r2SCAN+rVV10 run on fluorine-doped silicate glass (SiOF) with 7 at% F (Si₃₆F₈O₆₈ supercell), one NO molecule, transition state at the bottleneck of one cell, ring of 9 Si and 9 O atoms, centered 1.58 Å from the nearest atom of the unperturbed glass, shortest contact N–F 2.38 Å (remark: the glass is a bond-switching model; the search can miss sites where the gas takes an electron or reacts; a lower path may be missing) finished: QTAIM charge of the molecule = -0.03 e, fraction of the free-molecule spin retained on the molecule = 0.96, bond length r of the molecule = 1.162 Å, maximum displacement magnitude among the glass matrix atoms = 0.94 Å, host strain energy = 0.54 eV
r2SCAN meta-GGA run on H interstitial in amorphous In-Ga-Zn-O (In:Ga:Zn = 1:3:6), in charge state -1, bonded as H–O(Zn)2(In) with O–Zn 1.93, 1.97 Å and O–In 2.51 Å, next O 1.71 Å from H (remark: a learned potential made the glass; this method's wavenumbers just missed their lab check) finished: harmonic O-H stretching frequency = 3284 1/cm, O–H bond length = 0.987 Å, Bader charge on H = 0.61 e
scalar-relativistic r2SCAN run on pair of neutral Be and Cd atoms in vacuum, lowest-energy state found, separate α and β spatial orbitals finished: ⟨S²⟩ at 1.5 Å = 2.02, ⟨S²⟩ at 1.6 Å = 2.02, ⟨S²⟩ at 1.8 Å = 2.02, ⟨S²⟩ at 2 Å = 0.22, ⟨S²⟩ at 2.2 Å = 0.19, ⟨S²⟩ at 2.4 Å = 0.10
HISS run on quartz (silica) (space group P3₂21), Cr atom occupying a Si lattice site (Cr_Si), total magnetic moment 2 μB for q = 0 and 3 μB for q = -1 (remark: from an extrapolated curve; such barriers missed their lab check, and real ones can be far lower) finished: height of the crossing point above the initial-state minimum in the configuration coordinate diagram, electron capture at q = 0 = 0.79 eV
PBEsol on rescaled r2SCAN geometries run on copper (space group Fm3̄m), complex formed by two interstitial boron atoms, 108-site cell, pair separation 1.75 Å, 2 common host neighbours, 6 Cu neighbours for each B (remark: not checked against measurements; the lone B has another site of nearly the same energy; the interaction reaches far, so further shells and periodic images may matter) finished: binding energy Eb (positive values indicate an attractive interaction) = 0.365 eV
ωB97M-V/SMD//B3LYP-D4 with 12 explicit outer waters plus a DLPNO-CCSD(T) correction found without them run on half-reaction [Sn(OH)₃(H₂O)₃]⁺(aq) + 2 e⁻ → [Sn(OH)₃]⁻(aq) + 3 H₂O (remark: the method's mean absolute error on like measurements is 0.09 V; a structure keeps a stray imaginary mode) finished: standard potential E° vs. SHE = -0.30 V
r2SCAN meta-GGA run on amorphous form of InGaZnO₄, O atom (of a hydroxyl; neighbours Zn at 2.03 Å (which has 4 O), In at 2.19 Å (5 O), Zn at 2.42 Å (5 O); H at 0.977 Å; 0.98 Å from the defect) at interstitial H (charge +1; as a hydroxyl; nearest metals Ga at 2.3 Å, Zn at 2.5 Å, Zn at 2.5 Å, In at 2.6 Å and Zn at 2.7 Å) (remark: not checked against measurements; a learned potential made the glass; without the cell's charged background, about 0.2 eV higher per unit of positive charge; with the core hole its sign may differ) finished: O 1s BE shift (initial state only) vs. mean O BE of the defect-free film = 0.91 eV, initial-state ΔBE(O 1s) vs. the same atom without the defect = 1.42 eV
r2SCAN on r2SCAN+rVV10 geometries run on AlN(101̄0) with one NH₂ on each surface Al atom and one H on each surface N atom, surface N atom (bonded to 2 H and Al, and to Hf of the adsorbate; donating an H bond to N; 0.1 Å above the adsorbate-free surface's top heavy atom) beside the adsorbed product of the step N-H* + Hf(NMe2)4 → N-Hf(NMe2)3* + HNMe2, at a coverage of 1.08/nm² (remark: the product may have lower forms) finished: Bader charge on N in the ground state = -1.60 e, final-state Bader charge of N, including the core-hole charge = -1.41 e
ωB97M-V//ωB97X-D3(BJ) run on gas-phase reaction e + GaCl(NH₂) → NH₂⁺ + GaCl + 2e (remark: not checked against measurements) finished: thermochemical reaction threshold ΔE(0 K) = 12.40 eV
r2SCAN meta-GGA run on Si dangling bond back-bonded to three C atoms near the interface of SiO₂ on the polar faces of 4H-SiC (model 3), 0.6 Å into the 4H-SiC from interface 1, the Si face, (0001), of 4H-SiC against SiO2, total charge 0, reaction: Si• + H2 → Si-H + H (remark: one path at one site in one model; the released atom ends up bonded, not free; the reactants have a lower arrangement; the same calculation in HSE06 missed its lab check) finished: activation barrier in the forward direction = 0.37 eV, reaction energy ΔEr (EFS − EIS) = -1.78 eV
PBEsol + Landauer transport run on (114)[11̄0] symmetric tilt GB in C11b-structure MoSi₂ (remark: the same calculation in r2SCAN missed its lab check on pure metals' clean boundaries; sensitive to the cell, as the crystal has few channels) finished: RA product = 6.14 fΩ m², R̄ = 48.5 %, Landauer conductance divided by cross-sectional area = 0.07910 ×10¹⁵ S/m²
r2SCAN+rVV10 run on free-standing rutile (P42/mnm) TiO₂(100) slab with 6 cation layers, cell: 2×2, cell area: 54 Å², H₂O uptake: 3 per face per cell (remark: not checked against measurements) finished: layer-averaged cation Bader charge (cation layer 1 from the surface, mean of top and bottom) = 2.31 e, layer-averaged cation Bader charge (cation layer 2 from the surface, mean of top and bottom) = 2.36 e, layer-averaged cation Bader charge (cation layer 3 from the surface, mean of top and bottom) = 2.36 e
r2SCAN+rVV10 run on untwisted bilayer MoS₂ with stacking sequence AbA-AbA, layers pressed together at 2 GPa, registry given from bottom to top, anions as capital letters (remark: not checked against measurements) finished: total energy (enthalpy under pressure) referenced to AbA BcB stacking = 130.88 meV per unit cell, vertical separation between the closest atomic planes of neighboring layers = 3.463 Å
scalar-relativistic MP2 run on pair of neutral Be and Ir atoms in vacuum, head-on impact, CM-frame energies, lowest electronic state obtained (remark: not checked against measurements; lacks spin-orbit coupling, which matters here) finished: r_min at 1 eV = 1.430 Å, r_min at 3 eV = 1.365 Å, r_min at 10 eV = 1.226 Å, r_min at 30 eV = 1.020 Å, r_min at 100 eV = 0.788 Å
HSE06 ΔSCF on r2SCAN geometries run on 4H-silicon carbide, interstitial Mo (Moᵢ), 4H polytype, charge 0, atom: C with 4 Si at 1.87 to 2.02 Å and 1 Mo at 2.31 Å, 2.3 Å from the defect (remark: such values missed their lab check) finished: C 1s binding energy shift with respect to the corresponding site in the pristine bulk = 0.37 eV, C 1s binding energy minus its site-averaged value in the defect-free lattice = 0.40 eV
scalar-relativistic PBE0 run on pair of neutral Be and Mg atoms in vacuum, lowest electronic state found, relative to the separated-atom limit (remark: not checked against measurements) finished: pair potential V(r) at r = 1.2 Å = 12.03 eV, pair potential V(r) at r = 1.3 Å = 9.423 eV, pair potential V(r) at r = 1.4 Å = 7.418 eV, pair potential V(r) at r = 1.5 Å = 5.865 eV, pair potential V(r) at r = 1.6 Å = 4.405 eV, pair potential V(r) at r = 1.8 Å = 2.444 eV
PBEsol on HSE06 geometries run on bixbyite indium(III) oxide, vacant O site neighboring a vacant In site (Va_O–Va_In), charge 0, spin 1/2, on the In site with 6 O at a mean 2.19 Å, about C1 symmetry, nucleus: In with 6 O at 2.09 to 2.22 Å, 2.17 Å from the atom with the most spin (remark: this charge is never the stable one; the isotropic part lacks core polarization) finished: isotropic hyperfine coupling constant a_iso for ¹¹⁵In = -115 MHz, anisotropic ¹¹⁵In hyperfine interaction constant b (A∥ = a + 2b) = -2.44 MHz
PBEsol on HSE06 geometries run on sinoite (disilicon dinitride oxide), interstitial H neighboring a B atom occupying a Si lattice site (Hᵢ–B_Si), charge -1, spin 1/2, about C1 symmetry, nucleus: Si with 1 O at 1.64 Å and 3 N at 1.71 to 1.74 Å, 2.82 Å from the atom with the most spin (remark: this charge is never the stable one; the isotropic part lacks core polarization) finished: ²⁹Si a_iso = -2.14 MHz, silicon-29 dipolar hyperfine coupling constant (A∥ − A_iso)/2 = -0.50 MHz
r2SCAN+rVV10 run on amorphous Al2O3, reaction Al-O + H2 → Al-H + H-O of one molecule with one Al-O bond, at one 1.79 Å bond picked as typical, with the attacked Al bonded to 5 O, and the leaving O to 3 Al at angles of 121° and 129° to the bond (remark: this method missed its lab check on reaction energies; a learned potential made the glass; other bonds change too; the search is unsure in glasses with a metal; the attacked bond doesn't fully break) finished: E(product) − E(empty glass) − E(free molecule) = 1.97 eV
PBEsol on HSE06 geometries run on β-silicon nitride, S atom occupying a N lattice site (S_N), charge -2, spin 1/2, on the N site with 3 Si at a mean 1.74 Å, about C1 symmetry, nucleus: Si with 4 N at 1.71 to 1.75 Å, 3.04 Å from the atom with the most spin (remark: this charge is never the stable one) finished: net spin within the atom's Voronoi cell = 0.018 electrons
HSE06 ΔSCF on r2SCAN+rVV10 geometries run on GaAs(100)-(2×2), ending in As dimers with one H each, surface As atom (bonded to 2 Ga and As; level with the surface's top heavy atom; one of 4 alike) (remark: its lab check passed, but had no case like this; its calibration, in a metal, may not carry over) finished: As 3d5/2 core-electron binding energy (CEBE) relative to vacuum after calibration to a single measured line = 45.67 eV
r2SCAN + Boltzmann transport with a constant mean free path run on CaPtIn (space group Pnma), r2SCAN structure, axes b < a < c (remark: not checked against measurements) finished: three-axis-averaged transverse orbital Δρ/ρ(0) at Bℓ = 100 T nm (ℓ the mean free path) = 3.1 %, three-axis-averaged transverse orbital Δρ/ρ(0) at Bℓ = 1000 T nm (ℓ the mean free path) = 59 %, relative resistivity change from orbital motion in a longitudinal magnetic field, averaged over three axes at Bℓ = 100 T nm = 1.5 %, relative resistivity change from orbital motion in a longitudinal magnetic field, averaged over three axes at Bℓ = 1000 T nm = 24 %
DFT (PBEsol) run on pentatungsten trisilicide (space group I4/mcm), random distribution of silicon vacancies, 17% of Si sites, equivalent to 6.2 per 100 total lattice sites finished: density = 14.9 g/cm³, (V − V_perfect)/V_perfect at equal number of lattice sites (uncertainty ≥ 0.5 pp) = -2.6 %
HSE06 hybrid DFT run on threefold-coordinated Si atom with one dangling bond and three Si neighbours, near the interface between Si₂N₂O and Si(001), distance from interface 2 into the Si: 1.0 Å (remark: one site in one model; this method failed its lab check) finished: vertical charge transition level above the Si VBM (charge 0 → -1) = 1.17 eV, energy gained by relaxing the defect in charge state -1 from the geometry of charge state 0 = 0.25 eV, vertical charge transition level above the Si VBM (charge -1 → 0) = 0.57 eV, energy gained by relaxing the defect in charge state 0 from the geometry of charge state -1 = 0.36 eV, configuration-coordinate difference ΔQ between the 0 and -1 charge states = 2.3 amu^½ Å
transition-state theory on CCSD(T)//PBE0-D3(BJ) with Lindemann falloff run on gas-phase reaction Al(CH3CH(CH2)CH3)2(CH3O) → Al(CH3CH(CH2)CH3)(CH3O)(CH3) + CH3CHCH2 (remark: the same calculation in ωB97M-V missed its lab check on main-group rates) finished: log10 of the rate constant in s⁻¹ at 300 °C in 100 Pa of N₂ = -2.3
HSE06-D3(BJ)//r2SCAN+rVV10 run on fivefold site on the (011̄2) surface of GaF₃, reaction Ga(acac)3* → Ga vacancy + Ga(acac)3(g) at a top Ga atom (originally bonded to 5 F), 2.01 nm² surface cell (remark: not checked against measurements; a state may be metastable) finished: energy required for desorption of the etch product = 2.87 eV
RPBE//rev-vdW-DF2 run on adsorbed cyclo[C(CH₂CH₃)(SiH₃)CHCHCHCH] on the Si-terminated IrSi(011) surface (axes b < a < c) (remark: the same calculation in rev-vdW-DF2 missed its lab check) finished: adsorption energy ΔE_ads (exothermic negative) = -0.12 eV, ΔEf (vs. CH₄(g), SiH₄(g), H₂(g)) = 8.20 eV
HSE06 hybrid DFT run on Si dangling bond (backed by two Si and one O) with Sb in place of the Si near the interface of HfO2/SiO2 on Si(001), in the silicon, 0.6 Å away from interface 1 with SiO₂, top (001) face (remark: one site in one model; not checked against measurements) finished: passivation reaction energy (negative if exothermic) exchanging atoms with rhombohedral Sb and Si (Fermi level at mid-gap of Si) = 0.23 eV
LAK run on O vacancy in Mo(110)/m-HfO₂(010)/Mo(110), 1.6 Å from the terminating plane of the electrode at interface 1, local bonding 2 Hf + 2 Mo, density per area 9.4×10¹³ cm⁻² (remark: one site in one model; not checked against measurements) finished: ΔEf at the gate-electrode Fermi level, O₂ molecules as reference = 4.64 eV, scavenging energy for moving this site's O to an interstitial site inside the electrode (negative = favourable) = 4.03 eV, reaction energy for moving this site's oxygen atom to the nearer interface (negative = exothermic) = 0.00 eV
r2SCAN-D4//PBE0-D3(BJ) run on gas-phase reaction GaEt3 + H2O → GaEt2(OH) + C2H6 (remark: not checked against measurements) finished: enthalpy change of the reaction at 298 K = -95.8 kJ mol⁻¹
r2SCAN meta-GGA run on polar orthorhombic (Pca21) HfO2 with Y on 3.12% of the cation sites, Sc on 3.12% of the cation sites and compensating vacancies on 1.56% of the O sites, stress-free, one quasi-random Hf30YScO63 cell finished: average clamped static dielectric constant = 21.4, static dielectric tensor component ε11 at fixed strain, with 1 along the long axis a = 19.0, static dielectric tensor component ε22 at constant strain = 23.0, polar-axis (c) static dielectric constant, strain-clamped = 22.3
r2SCAN+rVV10 run on AlCl₃ on clean Ru(0001), adsorbed without dissociation, 0.99/nm² (remark: at best metastable, as a reacted form is lower in r2SCAN+rVV10) finished: closest bonding distance of adsorbate Al to surface Ru = 2.49 Å, closest bonding distance of adsorbate Cl to surface Ru = 2.46 Å, largest change in Al-Cl bond length on adsorption = 0.212 Å